Calculated properties

crystal & symmetry & system & method & remark & result \\
\hline
FeAl$_{3}$ & P4$_{2}$/mnm, no. 136 & (0 0 1) face, 12.6 Å thick layer & WC & doubtful: it includes the strain energy of another functional's geometry & specific surface energy 2.30 J/m^2 \\
Rb$_{3}$KZnP$_{2}$ & R3m, no. 160 & selenium substituting for phosphorus (5-fold site), with 12.5% selenium & DFT-PBEsol & - & theoretical largest energy gap near the Fermi level 0.561 eV; theoretical energy gap between occupied and unoccupied states 0.000 eV \\
Ba$_{2}$AuO$_{4}$ & I4/mmm, no. 139 & - & MACE-MPA-0 (machine-learned potential) & - & bulk elastic modulus 70 GPa \\
BaAsF & Cmcm, no. 63 & - & SevenNet-l3i5 (machine-learned potential) & without LO-TO splitting & ω$_{max}$(Γ) 228 cm^-1 \\
CoSnF$_{6}$ & R-3, no. 148 & - & DFT-HSE06 & - & highest spin magnetic moment among all atomic sites 2.736 μB \\
Zr$_{2}$Nb$_{2}$C$_{3}$ & R-3m, no. 166 & (11-20) face, 8.0 Å thick layer & DFT-PBEsol & - & E$_{vac}$ − E$_{F}$ 3.33 eV \\
Ir$_{3}$Rh & - & (0001) slab, ~11 Å thick, outermost Ir replaced by Co & DFT-r2SCAN & - & magnetic moment 0.87 μB per atom \\
PdPtGe & P6$_{3}$mc, no. 186 & (10-10) face, 7.1 Å thick layer & DFT-PBEsol & - & specific surface energy 1.86 J/m^2 \\
Mo & Im-3m & - & PBEsol+DMFT & - & highest long-lived on-site d-electron moment in the paramagnetic (PM) phase 0.048 μB; max. instantaneous d moment 1.748 μB; quasiparticle mass renormalization 1.102 \\
Co$_{3}$Cu$_{2}$Al$_{8}$ & Cmmm, no. 65 & rhodium substituting for cobalt (8-fold site), site fraction 1/6 & DFT-PBEsol & - & DOS within ~0.4 eV of E$_{F}$ 0.367 states/eV per atom \\
TaCu$_{2}$Al & P4mm, no. 99 & (1 1 0) face, 4.0 Å thick layer & DFT-r2SCAN & - & average nearest-neighbour interatomic distance 2.503 angstrom; film thickness measured between the outermost atomic centers 2.360 angstrom; shortest interatomic contact 2.456 angstrom \\
Hf3Mn2Ir & P4/mmm & - & DFT (LDA) & - & DOS within ~0.2 eV of E$_{F}$ 0.855 states/eV per atom; highest spin magnetic moment among all atomic sites 0.001 μB \\